TPSS gives BN in F-43m (+2.4% uniaxial strain along [110], other dimensions held) an electron effective mass of 0.38 m₀.
DFT-LDA gives antiperovskite Ca3NBi an electron effective mass of 0.12 m₀.
rev-vdW-DF2 predicts that tetragonal Ga1 N3 Sc2 in No. 139 (remark: doubtful) has an electron effective mass of 0.26 m₀.
r2SCAN+D3(BJ) predicts that trigonal Ga1 H1 Si1 Sr1 in No. 156 (biaxial ε∥ = +2%, (0001) plane) has an electron effective mass of 0.27 m₀.
DFT (PBE) predicts that rhombohedral ordered Ga0.5Al0.5N in No. 160 has an electron effective mass of 0.22 m₀.
PBE+D3 gives tetragonal Al1 As4 Ga2 In1 in No. 115 (cell parameters taken from InGa2AlP4) an electron effective mass of 0.08 m₀.
DFT (PBE) gives Na3As-type Li3P an electron effective mass of 0.30 m₀.
GLLB-SC gives Li3Sb in Fm-3m (+5.4% shear strain between [001] and [110]) (remark: doubtful: differences from other cells or methods may come from unequal k-meshes, smearings or other settings) an electron effective mass of 0.36 m₀.